Formula  Symmetry  System  Functional  Remark  Result
Sn₂Ge₅Se₇  C2/m, no. 12  -  DFT-PBEsol  -  minimum distance from Ge to its nearest neighbors 2.697 angstrom; longest Ge bond length in the first coordination shell 2.944 angstrom
Sn₅Ge₅Si₂  Cm, no. 8  -  DFT-PBE  -  minimum distance from Ge to its nearest neighbors 2.455 angstrom; longest Ge bond length in the first coordination shell 2.742 angstrom
GeSi2O6  C222  +1% uniaxial strain along [100]  DFT-PBE  doubtful  minimum distance from Ge to its nearest neighbors 1.760 angstrom; longest Ge bond length in the first coordination shell 1.760 angstrom
Ir2Ni2SiGe3  Pm  -  DFT-PBEsol  -  minimum distance from Ge to its nearest neighbors 2.362 angstrom; longest Ge bond length in the first coordination shell 2.830 angstrom
Ge₃Si  C2/m, no. 12  -  DFT-PBEsol  -  minimum distance from Ge to its nearest neighbors 2.409 angstrom; longest Ge bond length in the first coordination shell 2.466 angstrom
Si₄GeSn₃  Cm, no. 8  -  DFT-PBE  -  minimum distance from Ge to its nearest neighbors 2.484 angstrom; longest Ge bond length in the first coordination shell 2.641 angstrom
Pt₂Ni₂GeSi₃  Pm, no. 6  -  DFT-PBEsol  -  minimum distance from Ge to its nearest neighbors 2.347 angstrom; longest Ge bond length in the first coordination shell 2.817 angstrom
GeTeO4  Cmmm  at 20 GPa  DFT-PBEsol  doubtful  minimum distance from Ge to its nearest neighbors 1.837 angstrom
GeSiN₂O  Cm, no. 8  -  DFT-PBE  doubtful  minimum distance from Ge to its nearest neighbors 1.790 angstrom
Pt₂NiPdGe₂Si₂  Pm, no. 6  -  DFT-PBEsol  -  minimum distance from Ge to its nearest neighbors 2.437 angstrom; longest Ge bond length in the first coordination shell 2.598 angstrom
Sn₂Si₄C₃Ge₃  P3m1, no. 156  (0001) biaxial strain, ε_∥ = +3.6%, ε_⊥ = 0  rev-vdW-DF2  doubtful  minimum distance from Ge to its nearest neighbors 2.303 angstrom
PdNiGeSi  Pm, no. 6  -  DFT (LDA)  -  minimum distance from Ge to its nearest neighbors 2.361 angstrom; longest Ge bond length in the first coordination shell 2.785 angstrom
Sn2SiGe3  Cm  -  DFT-r2SCAN  -  minimum distance from Ge to its nearest neighbors 2.386 angstrom; longest Ge bond length in the first coordination shell 2.692 angstrom
HfTi₃Si₂Ge₂  Pm, no. 6  -  DFT-r2SCAN  -  minimum distance from Ge to its nearest neighbors 2.571 angstrom; longest Ge bond length in the first coordination shell 2.988 angstrom
NbTi₃Si₂Ge₂  Pm, no. 6  -  DFT-PBE  -  minimum distance from Ge to its nearest neighbors 2.640 angstrom; longest Ge bond length in the first coordination shell 2.961 angstrom
GeSi₃O₈  P3, no. 143  -  DFT-PBEsol  doubtful  minimum distance from Ge to its nearest neighbors 1.722 angstrom; longest Ge bond length in the first coordination shell 1.740 angstrom